First-principles data

cubic HfWMn4 [F-43m] was studied in r2SCAN, where its sizes of spin moments (with spin-orbit coupling, Mn) equals 2.99 μB.
Within r²SCAN+rVV10, SrLaSeS [R3m] is found to have a wavelength (dip in reflectance) of 460 nm and a reflectance (dip in reflectance) of 8 %.
Within r2SCAN, orthorhombic Sr3Ir2Ge2 [Pbcm] is found to have a nearest neighbours (Ir–Ge) of 2.54 Å, a nearest neighbours (Sr–Ir) of 3.04 Å and a nearest neighbours (Sr–Ge) of 3.06 Å.
tetragonal Ba2Ca2BiPO [I4mm] was studied in r²SCAN+rVV10, where its distance to the next valence band equals 0.00 eV.
monoclinic C2H10F10N2Np2 [C2/c] was studied in HSE06, where its calculated least direct gap equals 3.82 eV.
monoclinic Sr3Ga2Ge2 [C2/m] was studied in r2SCAN, where its unscreened plasma energy of free electrons equals 2.80 eV, its least unscreened plasma energy over polarisations equals 1.86 eV, its lowest plasmon equals 12.04 eV, its sunlight absorbed by an opaque piece equals 57 %, its daylight through a 10 nm film equals 34 % and its width of hyperbolic range equals 0.08 eV.
Within r2SCAN, rhombohedral BaNiIr2 [R-3m] is found to have a colour CIELAB (L*) of 79, a colour CIELAB (a*) of -1, a colour CIELAB (b*) of 0.00 and a colour CIELAB (C*) of 1.
Within r2SCAN, orthorhombic Ni5Al3Ge2 [Cmcm] is found to have a permittivity at 633 nm (ε1) of -0.30 and a permittivity at 633 nm (ε2) of 13.
Within r2SCAN, tetragonal Pd7AuTe2 [I4/mmm] is found to have an interband ε2 (3 eV) of 10 and an interband ε2 (5 eV) of 4.2.
trigonal Cs3Ca2PbI9 [P-3m1] was studied in r²SCAN+rVV10, where its mean Bader basin volume (Cs) equals 46.2 Å³, its mean Bader basin volume (Ca) equals 14.0 Å³, its mean Bader basin volume (Pb) equals 25.0 Å³ and its mean Bader basin volume (I) equals 56.1 Å³.
Within r2SCAN, hexagonal Zr6CoGa2H10 [P-62c] is found to have an electrons per atom (filled shells, Zr 4d) of 3.1, a band centre from the Fermi level (filled shells, Zr 4d) of -3.02 eV, an electrons per atom (filled shells, Co 3d) of 7.9, a band centre from the Fermi level (filled shells, Co 3d) of -2.47 eV, an electrons per atom (filled shells, Ga 4s) of 1.2 and a band centre from the Fermi level (filled shells, Ga 4s) of -6.55 eV.
Within r2SCAN, HfRhPtIn [F-43m] is found to have a reflectance (450 nm) of 42 %, a reflectance (550 nm) of 35 %, a reflectance (633 nm) of 31 % and a reflectance (650 nm) of 34 %.